[PBE0-D3(BJ)/SMD//B3LYP-D4] the aqueous cleavage of the Si-H bond of Si-H on the dimer of a nine-atom cage cut from Si(100) and capped with H (a cluster model of silicon) by HF, 3 further explicit waters, etchant at 1 mol/L, direct path with no adduct (remark: this method missed its lab check; the change with temperature is unreliable): log10 of the per-bond transition state theory rate in s⁻¹ at 80 °C in 1 M etchant = -5.4
[DFT (r2SCAN)] interstitial H in amorphous In-Ga-O with an In/Ga atomic ratio of 1/2, charge: -1, H–Ga bonds: 1.63 Å and 1.78 Å, nearest O to H: 2.32 Å (remark: a learned potential made the glass; this method's wavenumbers just missed their lab check): highest harmonic wavenumber of H = 1846 1/cm, Bader charge on H = -0.48 e
[scalar-relativistic LDA] single gas-phase pair of neutral Ni and Tl atoms, pair energy minus the sum of the isolated-atom energies, lowest state found (remark: not checked against measurements): energy relative to the separated atoms at R = 0.35 Å = 7974.5 eV, energy relative to the separated atoms at R = 0.4 Å = 5442.8 eV, energy relative to the separated atoms at R = 0.45 Å = 3843.6 eV, energy relative to the separated atoms at R = 0.5 Å = 2769.5 eV, energy relative to the separated atoms at R = 0.6 Å = 1464.6 eV, energy relative to the separated atoms at R = 0.7 Å = 809.6 eV
[transition-state theory on rev-vdW-DF2//r2SCAN+rVV10] bare TiN(100), WF6 adsorbed, 1.16 nm² cell, gas at 10 Pa (remark: not checked against measurements): log10 θeq of the intact molecule at 250 °C, neglecting reactions = 0.0
[DFT (r2SCAN)] khatyrkite (Al2Cu), point defect Pt_Al (remark: not checked against measurements): V_rel = -2.9 Å^3, slope of the defect formation energy versus biaxial strain in the (001) plane (tensile positive) = -47 meV/%, strain coefficient of the formation energy for uniaxial stress along [100], tension positive = -15 meV/%
[r2SCAN ΔSCF on HSE06 geometries] (001)Si/HfO2 structure, O atom (bonded to 4 Hf at 2.05 to 2.27 Å; 2.6 Å from the defect's centre; 4.4 Å into the amorphous HfO2 from the interface) at an O vacancy (charge 0; 4.2 Å into the amorphous HfO2 from the interface) in a stack (remark: atoms' shifts narrowly missed their lab check; one small model of the interface): O 1s XPS peak shift toward higher binding energy from the average position inside the amorphous HfO2 before the defect is introduced = 0.40 eV
[a mean-field microkinetic model on r2SCAN+rVV10//rev-vdW-DF2 (worse than guessing on published processes)] Ru(acac)2(CO)2/HCOOH thermal ALD process for Ru on Ru(0001), doses: 10 Pa for 2 s then 100 Pa for 10 s, with 5 s purges, acac: acetylacetonate (remark: this model missed its lab check; the model has no sink for the precursor's carbon, so any that stays limits growth; no growth of Ru, with solid C favoured; that may be false, as this functional puts deposition too far uphill): net GPC (Ru, 100 °C) = 0.00 atoms/nm², net GPC (Ru, 200 °C) = 0.00 atoms/nm²
[DFT (r2SCAN)] InGaZnO4 quenched into the amorphous state at 270 K ps⁻¹, Ga atom (bonded to 5 O; to 4 O without the defect; 3.35 Å from the defect) at an O vacancy (charge +2; the missing O was bonded to 1 In and 2 Ga; nearest metals Ga at 2.1 Å, In at 2.2 Å, Ga at 2.4 Å, Zn at 3.0 Å and Ga at 3.0 Å) (remark: not checked against measurements; a learned potential made the glass; includes a lasting rearrangement of the glass; without the cell's charged background, about 0.2 eV higher per unit of positive charge; with the core hole its sign may differ): Ga 1s BE shift (initial state only) vs. mean Ga BE of the defect-free film = 0.00 eV, Ga 1s binding energy shift without final-state effects, relative to the same atom in the absence of the defect = -0.15 eV
[harmonic transition-state theory on RPBE//rev-vdW-DF2] the reaction Ru(tmm)(CO)3* → Ru(tmm)(CO)2* + CO* on Ru/Si-terminated CsCl-type RuSi(110), tmm: trimethylenemethane (remark: the saddle is mainly another motion than the bond's breaking): log10(k_rev/s⁻¹) at 300 °C, per site at unit coverages = -11.2, log10 of the reaction probability per gas-surface collision at 300 °C = -21.6
[scalar-relativistic r2SCAN] single gas-phase pair of neutral Te and Ba atoms, lowest state found, V(r)/(Z_1Z_2e²/4πε_0r) (remark: not checked against measurements): screening function at r = 0.8 Å = 0.0152, screening function at r = 0.9 Å = 0.0110, screening function at r = 1 Å = 0.00802, screening function at r = 1.1 Å = 0.00596, screening function at r = 1.2 Å = 0.00451, screening function at r = 1.3 Å = 0.00344
[PBE0-D3(BJ)//ωB97X-D3(BJ)] gas-phase ion-pair formation e⁻ + CF3CH=CF2 → CF3CHCF⁺ (rearranged) + F⁻ + e⁻, parent molecule: 1,1,3,3,3-pentafluoropropene (remark: not checked against measurements): thermodynamic threshold (T = 0 K) = 9.04 eV
[DFT (r2SCAN)] Si in Fd-3m, under uniaxial tension along [100], all other stress components relaxed: ε_trans (⊥ load, ⊥ [010]) at ε_axial = +15% = -2.8 %, ε_trans (⊥ load, ⊥ [010]) at ε_axial = +17.5% = -3.0 %, ε_trans (⊥ load, ⊥ [010]) at ε_axial = +20% = -3.2 %, ε_trans (⊥ load, ⊥ [010]) at ε_axial = +22.5% = -3.5 %, ε_trans (⊥ load, ⊥ [010]) at ε_axial = +25% = -3.8 %, ε_trans (⊥ load, ⊥ [010]) at ε_axial = +27.5% = -4.5 %
[scalar-relativistic r2SCAN] single gas-phase pair of neutral Ge and Rh atoms, lowest state found, repulsive part of V(R), classical collision of moving Ge with stationary Rh, lab-frame projectile energy (remark: not checked against measurements): nuclear stopping power per unit atomic number density at 171 eV = 356 eV Å², nuclear stopping power per unit atomic number density at 512 eV = 690 eV Å², nuclear stopping power per unit atomic number density at 1706 eV = 1250 eV Å², nuclear stopping power per unit atomic number density at 5117 eV = 2010 eV Å²
[PBEsol on r2SCAN geometries] an extra Ba atom in organosilicate glass (SiCOH) with two methyl groups to three Si, Fermi level at mid-gap (remark: not checked against measurements; the glass is a bond-switching model): most stable charge state = 2 e
[PBE0-D3(BJ)] gaseous Zn(nPr)2: Zn-C bond distance, center to ligand = 1.944 angstrom, IAO partial charge of the central Zn atom = 1.14 e, Bader charge of the central Zn atom = 0.80 e
[harmonic transition-state theory on r2SCAN+rVV10//rev-vdW-DF2] surface reaction Al(C2H5)2_ads → Al(C2H5)_ads + C2H5_ads at the Al/Co-terminated (110) surface of CoAl (remark: the same calculation in rev-vdW-DF2 missed its lab check on barriers; the slab's lower magnetic state isn't used): 200 °C forward rate constant, log10(k/s⁻¹) = 12.3, 300 °C forward rate constant, log10(k/s⁻¹) = 12.3, 400 °C forward rate constant, log10(k/s⁻¹) = 12.3, log10(k_rev/s⁻¹) at 300 °C, per site at unit coverages = 7.2
[B2GP-PLYP-D3(BJ)//ωB97X-D3(BJ)] gas-phase ion-pair formation e⁻ + TeMe(vinyl) → Te(vinyl)⁻ + CH3⁺ + e⁻ (remark: not checked against measurements): thermodynamic threshold (T = 0 K) = 10.05 eV
[r2SCAN-D4//ωB97X-D3(BJ)] dissociative electron attachment to gas-phase ReO3Br yielding ReO3⁻ + Br (remark: not checked against measurements): thermodynamic threshold (T = 0 K) = 0.58 eV
[r2SCAN+rVV10] Mo(110), with half a layer of O in threefold hollows (2×1), O atom (bonded to H and O, and to Mo of the surface; donating an H bond to O) of intact adsorbed H2O2, coverage 0.89 per nm² (remark: at best metastable, as a reacted form is lower): d(O–H) = 0.98 angstrom, internuclear distance of the oxygen-oxygen bond = 1.47 angstrom, length of the O-Mo bond to the substrate = 2.37 angstrom, donated H-bond length (H···O) = 2.21 angstrom, vertical offset Δz from the highest non-H atom of the pre-adsorption surface = 1.1 angstrom
[PBEsol on r2SCAN geometries] ZnO in P6_3mc, Cu_i at the I1 fault lying in the (0001) plane, net charge +1 e (remark: not checked against measurements): minimum segregation energy over sites in the planar fault, for the side of the polar fault on which the defect has the lower energy, negative if bound to the fault = -0.173 eV
[HSE06 on r2SCAN geometries] amorphous indium gallium zinc oxide with an atomic ratio of In:Ga:Zn = 1:1:2, Zn atom (neighbours O at 1.82, 1.91 and 2.13 Å; nearest metal Ga at 2.73 Å; 1.85 Å from the defect) at an O vacancy (charge +1; the missing O was bonded to 1 In and 3 Zn; nearest metals Zn at 1.9 Å, In at 1.9 Å, Zn at 2.3 Å, Zn at 2.5 Å and Zn at 3.5 Å) (remark: not checked against measurements; a learned potential made the glass; the isotropic part lacks core polarization; this form is never the stable one in HSE06): A_iso(⁶⁷Zn) = 71.1 MHz, smallest-magnitude principal value of the ⁶⁷Zn hyperfine tensor = 59.0 MHz, ⁶⁷Zn hyperfine coupling Ayy (intermediate-magnitude principal value) = 66.3 MHz, ⁶⁷Zn hyperfine tensor eigenvalue of greatest magnitude = 87.9 MHz
[ωB97M-V//ωB97X-D3(BJ)] dissociative electron attachment to gas-phase POF3 yielding PF3⁻ + O (remark: not checked against measurements): thermodynamic threshold (T = 0 K) = 5.80 eV
[PBE0-D3(BJ)] gas-phase reaction Sb(NHMe)3 → Sb(NHMe)2 + NHMe (remark: not checked against measurements): BDE at 298 K = 246.2 kJ/mol, entropy of reaction at 298 K and 1 bar = 181 J/(mol K)
[ωB97M-V//ωB97X-D3(BJ)] gaseous CF4, name: carbon tetrafluoride (remark: not checked against measurements): AIE (cation is a loosely bound fragment complex) = 14.34 eV
[DFT (r2SCAN)] amorphous In-Ga-Zn oxide (In:Ga:Zn = 3:1:2), O atom (bonded to 4 In at 2.08 to 2.63 Å), defect-free, quenched sample 6 (remark: such values missed their lab check; a learned potential made the glass): NQCC C_Q for ¹⁷O = -2.64 MHz, electric field gradient asymmetry parameter = 0.73
[optB88-vdW//rev-vdW-DF2] AlHCl* -> AlH* + Cl* on γ-TiAl(110) with Al termination (remark: this method puts whole depositions too far uphill): energy of reaction with all species adsorbed separately = 0.18 eV
[r2SCAN+SOC] Al4Pt13Y6 in Im-3m, r2SCAN-relaxed structure: ballistic-limit conductance per cross-sectional area, current crossing the (001) plane = 0.207 ×10¹⁵ S/m², ballistic-limit conductance per cross-sectional area, current crossing the (110) plane = 0.214 ×10¹⁵ S/m², ballistic-limit conductance per cross-sectional area, current crossing the (111) plane = 0.219 ×10¹⁵ S/m²
[DFT (PBEsol)] lithium- and tantalum-codoped wurtzite AlN, with 16.7% and 16.7% of cation sites occupied, respectively, relaxed lattice parameters and positions (zero stress), one Al32Li8Ta8N48 SQS, no configurational averaging (remark: the same calculation in r2SCAN+rVV10 missed its lab check; functionals disagree widely): kt2 (electromechanical coupling) = 41.5 %
[PBE0-D3(BJ)//ωB97X-D3(BJ)] gas-phase dissociative electron attachment e⁻ + GeCl3(OEt) → GeCl3 + OEt⁻ (remark: not checked against measurements): thermodynamic threshold (T = 0 K) = 1.94 eV
[DD-PBE0 on HSE06 geometries] HfZrO4 in Pc, Ti on Hf's site, polar orthorhombic phase, Hf and Zr in alternate (001) planes, charge -1, spin 1/2, about C1 symmetry: net unpaired spin on all hafnium atoms combined = 0.00 electrons, net unpaired spin on all oxygen atoms combined = 0.07 electrons, net unpaired spin on all titanium atoms combined = 0.90 electrons, net unpaired spin on all zirconium atoms combined = 0.02 electrons
[HSE06 (relaxed in HSE06)] interstitial Cl in amorphous Ga-Zn-O with an Ga/Zn atomic ratio of 5/1, at a site where it rests at charge -1 as a chloride ion, with Cl bonded to Ga at 2.38 Å, Ga at 2.44 Å, Zn at 2.82 Å, Fermi level at the conduction band minimum, against ½Cl2 (remark: a learned potential made the glass; not checked against measurements; one site in one model): formation energy at charge -1 = -1.35 eV
[scalar-relativistic CCSD(T)] an isolated pair of neutral Nb and La atoms, lowest electronic state found, relative to the separate atoms (remark: not checked against measurements): energy relative to the separated atoms at R = 0.35 Å = 8718.3 eV, energy relative to the separated atoms at R = 0.4 Å = 5998.6 eV, energy relative to the separated atoms at R = 0.45 Å = 4316.6 eV, energy relative to the separated atoms at R = 0.5 Å = 3198.2 eV, energy relative to the separated atoms at R = 0.6 Å = 1822.9 eV, energy relative to the separated atoms at R = 0.7 Å = 1053.1 eV